Simulation summary

Compound; Case; Functional; Remark; Excess energy per surface area (mean of both faces, relative to the crystal and free HF and H2O at 0 K) [J/m²]; Energy relative to the bulk monoclinic (P21/c) phase and free HF and H2O at 0 K [meV per cation]; Vacuum level at the polarization's positive face minus that at its negative face [eV]
free-standing (001) slab of polar orthorhombic (Pca21) Hf₀.₅Zr₀.₅O₂ with 6 cation layers; polar axis c, Hf and Zr in alternate planes, with 1 × (O replaced by 2 F) on each face per 26 Å² cell, faces named by its polarization as cut; r²SCAN+rVV10; "not checked against measurements; the film left that phase as it relaxed, and what it became depends on the search"; 0.031; 48.0; 0.00